| Formula | Symmetry | System | Method | Remark | Result |
|---|---|---|---|---|---|
| hexagonal Ru3DyB2 | P6/mmm | - | DFT (r2SCAN) | - | lowest plasmon energy 16.98 eV |
| V2Fe2Co | Cmc21 | - | r2SCAN + SOC | - | magnetocrystalline anisotropy coefficient 0.11 MJ/m³; magnetocrystalline anisotropy (MCA) 0.0081 meV per magnetic atom; anisotropy field 0.46 T; magnetic hardness parameter κ 0.62; theoretical (BH)_max 70 kJ/m³ |
| MnAlSi | I4mm | Ge on Si's site, in the growth that favours it most | r2SCAN with HSE06 band edges | further charges may be stable | defect formation energy ΔHD,q (q = 0, EF = EV) 0.62 eV |
| 1L-MoS2 supported on Ag(100) | - | - | r2SCAN+rVV10 | - | sheet-induced vacuum level shift 0.402 eV |
| C10H16N4O8P2 | P-1 | - | r2SCAN+rVV10 shifted to the HSE06 gap | - | Abbe value 6.7 |
| orthorhombic AuCaSi | Imm2 | - | DFT (r2SCAN) | - | Vzz at the Au nucleus 45.4 ×10²¹ V/m²; gold electric field gradient (EFG) asymmetry parameter 0.16; magnitude of CQ(Au) 601 MHz; highest Au NQR frequency 302 MHz |
| triclinic Pt8Pd3Rh | P1 | - | DFT (r2SCAN) | - | rhodium electric field gradient (EFG) asymmetry parameter 0.40 |
| Ca2BiO2(AsO4) | Cmc21 | Pb on Bi's site, in the growth that favours it most | r2SCAN with HSE06 band edges | - | defect formation energy ΔHD,q (q = +1, EF = EV) -0.06 eV |
| Ti4Mn3Ru | Pmmm | - | DFT (r2SCAN) | - | Curie temperature TC 784 K; molecular-field ordering temperature 1090 K; Curie–Weiss θ 971 K; magnon bandwidth 754 meV |
| B15Co75Sc10 metallic glass | - | - | DFT (r2SCAN) | a learned potential made the glass; the density missed its lab check | mean coordination by solid-angle shells 12.140; mean bond length by solid-angle shells 2.495 Å |
| Mg12Ni69Si19 metallic glass | - | - | DFT (r2SCAN) | a learned potential made the glass; the density missed its lab check | mean coordination by solid-angle shells 12.070; mean bond length by solid-angle shells 2.531 Å |
| monoclinic IrPt2Se6 | C2/m | - | r2SCAN+rVV10 | - | Vzz at the Ir nucleus 13.6 ×10²¹ V/m²; iridium electric field gradient (EFG) asymmetry parameter 0.39; magnitude of CQ(Ir) 268 MHz; highest Ir NQR frequency 137 MHz |
| Gd3Ga5O12 | Ia-3d | at 300 K | DFT (r2SCAN) | - | κph with boundary scattering for 100 nm grains 3.1 W/mK; volumetric heat capacity at constant volume 2.70 MJ/(m³ K); heat-capacity-weighted anharmonic phonon linewidth as a percentage of frequency 1.8; third-order force as a percentage of the second-order force for classical thermal displacements 15 |
| tetragonal Zr2Sc2Y | P4/mbm | - | DFT (r2SCAN) | - | Néel point 84 K; molecular-field ordering temperature 99 K; Curie–Weiss θ 67 K; magnon bandwidth 133 meV |
| tetragonal YGdLi2F8 | I-4 | - | r2SCAN + SOC | - | orbital moment μL of Gd for spins parallel to the c axis 0.014 μB; orbital moment of Gd for a-axis magnetisation 0.014 μB |
| double perovskite ZrMgLa2O6 | - | - | GW (G₀W₀@r2SCAN) | - | calculated smallest direct gap 6.55 eV; calculated Eg^SOC 6.55 eV; calculated lowest direct energy gap with spin–orbit effects 6.55 eV |
| tetragonal Zn3FeLa4 | P4/mmm | - | DFT (r2SCAN) | - | bulk resistivity times mean free path along the axis where the product is largest 32.9 ×10⁻¹⁶ Ω m²; spin polarization of the current 12 % |
| YCo9Zn2 | P4/mbm | - | r2SCAN + SOC | - | anisotropy field 1.9 T |
| rhombohedral Ga4Ir2RuMg | R-3m | - | DFT (r2SCAN) | - | Vzz at the Ir nucleus -1.74 ×10²¹ V/m²; iridium electric field gradient (EFG) asymmetry parameter 0.00; magnitude of CQ(Ir) 34.4 MHz; highest Ir NQR frequency 17.2 MHz |
| trigonal Mo3WTe4Se4 | P3m1 | - | r2SCAN + SOC | - | valence-band spin splitting Δv 470 meV; energy separation of the spin-split conduction bands 17 meV |
| orthorhombic MgBa4Si2N6 | Fddd | P_Si defect, in the growth that favours it most | r2SCAN with HSE06 band edges | - | formation energy (EF = Eg/2) -0.33 eV |
| monoclinic Np3HoNa4N8 | C2/m | - | DFT (r2SCAN) | - | distance to the convex hull 0.0 meV atom⁻¹; electronic DOS g(EF) 0.04 per eV per atom; γ_bare 1.6 mJ/(mol K²); D_calc 7.74 g/cm³; formation energy with SOC -1.182 eV atom⁻¹ |
| rhombohedral MgSc2S | R-3m | - | DFT (r2SCAN) | - | lowest plasmon energy 5.27 eV |
| tetragonal NbPd3(001)/orthorhombic Sr2Nb2O7(010) | - | - | r2SCAN+rVV10 with HSE06 band edges | this method failed a lab check: a barrier's change between two metals on one substrate | n-type Schottky barrier height 0.03 eV |
| hexagonal Si3N4(0001) on a hexagonal ZnS(0001)A [4H polytype] substrate | - | - | r2SCAN+rVV10 | - | work of separation per unit area 1.84 J/m2; shortest interatomic distance across the interface 1.92 Å; interface dipole Δ 1.89 eV |
| orthorhombic SrSi2O5 | Cmce | V_Si[0] defect, site 8f at 0 0.01 0.64, Si-rich | DFT (r2SCAN) | - | E_form 11.57 eV |
| orthorhombic LaV2O9I | Pbcm | Ni_V defect, site 4c at 0.47 0.25 0 | r2SCAN with HSE06 band edges | - | (+1/0) thermodynamic transition level above the valence band edge 1.85 eV; (+1/0) thermodynamic transition level below the conduction band edge 2.10 eV |
| rhombohedral Hg5Te4Se | R3m | holes | r2SCAN + SOC | The undoped crystal's own electrons and holes change the coefficient by 10 μV/K or more up to 10¹⁹ per cm³ at 300 K, up to 10²⁰ at 600 K and up to 10²⁰ at 900 K, and the second set's often at heavier doping and lower temperature too. Those values, of which some even have their sign reversed, hang on the overlap, and on giving electrons and holes the same relaxation time. r2SCAN can close a real gap. HSE06 gives these bands no gap | peak τ-scaled power factor σS²/τ at 600 K under the constraint abs(S) ≥ 100 μV K⁻¹ 9.6 ×10¹⁰ W/(m K² s); peak τ-scaled power factor σS²/τ at 900 K under the constraint abs(S) ≥ 100 μV K⁻¹ 18 ×10¹⁰ W/(m K² s) |
| tetragonal Ir5Mg2SiB2 | P4/mbm | electrons | HSE06 + SOC | - | Seebeck coefficient at 600 K and a carrier concentration of 1e+20 cm⁻³ 8 μV/K |
| rhombohedral Co16TiY2 | R3m | - | r2SCAN + SOC | - | orbital moment μL of Ti for spins parallel to the c axis -0.024 μB; orbital moment of Ti for a-axis magnetisation -0.025 μB |
| monoclinic BiSb3Te3S3 | Cm | electrons | HSE06 + SOC | - | peak τ-scaled power factor σS²/τ at 900 K under the constraint abs(S) ≥ 100 μV K⁻¹ 26 ×10¹⁰ W/(m K² s) |
| In0.25Al0.6875Ga0.0625N/In0.1875Al0.5Ga0.3125N (substrate: GaN(10−10)) | - | - | HSE06 + SOC | - | conduction band lineup (second layer measured from the first layer) 0.051 eV |